Simulation summary

| Formula | Symmetry | System | Theory | Remark | Result | lab value |
|---|---|---|---|---|---|---|
| rutile germanium dioxide | P4₂/mnm | +2% uniaxial strain along [001] | QSGW | - | calculated smallest direct gap 5.002 eV | unstrained GeO2 (rutile, P42/mnm): band gap 4.68 eV |
| chlorine azide (N₃Cl) | Cmc2₁ | at 2 GPa | PET-OMAD-S+D3(BJ) (machine-learned potential) | doubtful: it relaxed to a cell whose proportions differ from the given one's by over 8% | volume 14.1 Å³/atom | - |
| Sn₃Ge₈Si | P3m1 | - | GGA-PBEsol | without LO-TO splitting | top optical phonon 363 cm-1 | - |
| LaWF₆ | Fm-3m | on the lattice of ScWF6 | r²SCAN | - | density of states within about 0.2 eV of the Fermi level 1.382 states/eV per atom | - |
| lanthanum yttrium oxide (LaYO₃) | P3m1 | - | PET-OMat-S (machine-learned potential) | - | volume 15.2 Å³/atom | - |
| Mg₂ZnO₃ | Immm | - | HSE | - | energy of formation -1.89 eV/atom | - |
| barium aluminum tantalate (Ba₂AlTaO₆) | Fm-3m | - | r2SCAN+D3(BJ)-ATM | without LO-TO splitting | top optical phonon 788 cm-1 | - |
| TaV₃C₄ | Pm-3m | - | PET-MAD-S 1.6 (machine-learned potential) | - | bulk modulus 248 GPa | - |